{"formula": "InGaZnO4 (amorphous, low density, 4.75 g/cm³)", "case": "In atom (bonded to 5 O; 3.92 Å from the defect) at an O vacancy holding one H (charge -1; as H on metal; the missing O was bonded to 2 In and 1 Ga; nearest metals Ga at 1.9 Å, In at 2.0 Å, In at 3.1 Å, Zn at 3.1 Å and In at 3.8 Å)", "xc": "LAK on r2SCAN geometries", "remark": "such values missed their lab check, which had only other elements; a learned potential made the glass; it may ionize in a larger cell; metals trap two of the electrons, and in HSE06 such forms are almost never as stable as charge +1", "quadrupole coupling C_Q of ¹¹⁵In [MHz]": 198}
{"formula": "reaction MoO2F2* + B* → MoO2F* + BF* on the Mo(110) surface", "xc": "optB88-vdW//rev-vdW-DF2", "remark": "this method puts whole depositions too far uphill", "reaction energy (each species adsorbed separately) [eV]": -0.62}
{"formula": "methylated amorphous SiO2 (a model of SiOCH), with 2.8 Si-CH3 and 1.4 OH per nm², carrying the product of O-H* + RuCp2 → O-Ru(C5H5)* + CpH", "case": "reaction Ru(C5H5)* + H2 → RuH* + CpH, 1.45 nm² cell", "xc": "optB88-vdW//r2SCAN+rVV10", "remark": "not checked against measurements; one patch of a glass that a learned potential made; the slab may have a lower form", "reaction energy (from the separated reactants to the adsorbed products) [eV]": -0.08, "reaction energy (from the separated reactants to the separated products) [eV]": 3.18, "desorption energy of the gaseous product [eV]": 3.26}
{"formula": "clean (111) surface of iridium", "case": "O atom (bonded to H and C) of intact adsorbed EtCOOH, adsorption density 0.98 nm⁻²", "xc": "PBEsol ΔSCF on r2SCAN+rVV10 geometries", "remark": "its lab check passed, but had no case like this", "core-level O 1s binding energy (from the Fermi level, calibrated to one measured line) [eV]": 533.00}